Calculated properties

Rb$_{2}$Cu$_{2}$HfTe$_{4}$ in C222; MN15; theoretical band gap 3.1 eV
IrRh2In3, (010) film, about 13 Å thick ({110} on the underlying cubic axes), with Tl for the outermost In; DFT-HSE06; theoretical band gap 0.0 eV
Pd4CuIn in C2/m; LDA (VWN); theoretical band gap 0.0 eV
Sc$_{6}$Fe$_{3}$Zn$_{3}$BC$_{2}$ in C2/m; SCAN; theoretical band gap 0.0 eV
Ba$_{5}$Ca (010) in Amm2, 6.4 Å thick film; DFT-HSE06; theoretical band gap 0.0 eV
ZnSnSbBi (11$\bar{2}$0) in R3m, 9.1 Å thick film; EV93; theoretical band gap 0.0 eV
K$_{2}$BeO$_{2}$ (010) in P2$_{1}$/c, 5.7 Å thick film; HSEsol; theoretical band gap 2.9 eV
KCuTe (11$\bar{2}$0) in P$\bar{6}$m2, 19.7 Å thick film; DFT-HSE06; theoretical band gap 1.8 eV
AsSeCl in P6$_{3}$mc, freestanding sheet, 3-layer; HSE06+D3(BJ); theoretical band gap 0.0 eV
Ni$_{3}$Au$_{2}$CuSn$_{6}$ in P$\bar{3}$1m; DFT-HSE06; theoretical band gap 0.0 eV
NaMg$_{2}$AlSe$_{4}$ in I$\bar{4}$2m; DFT-HSE06; theoretical band gap 3.6 eV
L12 NbRu$_{3}$ (311), 5.8 Å thick film; DFT-HSE06; theoretical band gap 0.0 eV; vs experimental value: bulk NbRu3 (phase not stated): band gap = 0 eV (a metal, no gap)
HgZn2S3 in R3m; DFT-PBEsol; theoretical band gap 0.7 eV
Ag2GeTe3 in Cmc21, (010) surface, 7.6 Å film; r²SCAN+D3(BJ)-ATM; theoretical band gap 0.9 eV; vs experimental value: bulk Ag2GeTe3 (phase not stated): band gap = 0.25 eV (electrical)
CsHgBiF$_{6}$ in P312; DFT-HSE06; theoretical band gap 4.9 eV
Nb$_{2}$RuCo$_{3}$ in P6$_{3}$/mmc; DFT-HSE06; theoretical band gap 0.0 eV
NiAg$_{2}$Cu$_{4}$ in R3m; DFT-r2SCAN; theoretical band gap 0.0 eV
NaCuC$_{2}$ (110) in P4/mmm, 10.5 Å thick film; DFT-HSE06; theoretical band gap 2.6 eV
AcOH in F$\bar{4}$3m; DFT-HSE06; theoretical band gap 4.9 eV
Mg2Pd2Ga3, (001) film, about 12 Å thick (on the ordered crystal's own axes), with In for the outermost Ga; DFT-PBEsol; theoretical band gap 0.0 eV
NbWS3Se in Pm; HISS; theoretical band gap 0.0 eV
Fe$_{2}$CoPt (100) in I$\bar{4}$m2, 7.2 Å thick film; DFT-r2SCAN; theoretical band gap 0.0 eV
WPt$_{2}$Ni$_{2}$ (110) in C2/m, 9.5 Å thick film; DFT-r2SCAN; theoretical band gap 0.0 eV
BNbO$_{4}$ (110) in F$\bar{4}$3m, 8.1 Å thick film; DFT-PBEsol; theoretical band gap 0.9 eV